Simulation summary

compound & space group & system & theory & remark & mean radial displacement of the defect's first coordination shell (positive outward) [Å] & maximum displacement of a host atom from its unrelaxed position [Å] \\
\hline
cesium diuranate (Cs2U2O7) & C2/m & neutral oxygen-site vacancy (4-fold site), 33-atom cell & DFT (PBEsol) & - & 0.202 & 0.394 \\
ordered CdS0.6Te0.4 & Cm & neutral sulfur-on-cadmium antisite (site 4 of 5), 30-atom cell & HSE06 hybrid DFT & - & 0.000 & 0.245 \\
FeTiSi & P-62m & neutral silicon-on-titanium antisite, 27-atom cell & r2SCAN meta-GGA & doubtful & -0.061 & 0.390 \\
AlGa5P4As2 & Cm & neutral gallium-site vacancy (next to 1 As and 3 P), 36-atom cell & r2SCAN meta-GGA & - & -0.088 & 0.257 \\
Ga2Rh5Ge & Pbam & neutral gallium-on-rhodium antisite (next to 4 Ga, 1 Ge and 8 Rh), 32-atom cell & r2SCAN meta-GGA & - & 0.003 & 0.189 \\
ZrSn4S2Se8 & P3m1 & neutral Sn vacancy (site 4 of 4), 45-atom cell & r²SCAN+D3(BJ) & doubtful: the cell's symmetry or starting geometry may have kept it from a lower structure & -0.041 & 0.842 \\
Al9MoNbTa & Cm & neutral tantalum-on-aluminum antisite (next to 8 Al, 3 Mo and 1 Ta), 36-atom cell & r2SCAN meta-GGA & - & 0.013 & 0.140 \\
MnZnF4 & Pnc2 & neutral F vacancy (next to 1 Mn and 2 Zn), 24-atom cell & HSE06 hybrid DFT & not the ground state & -0.117 & 0.447 \\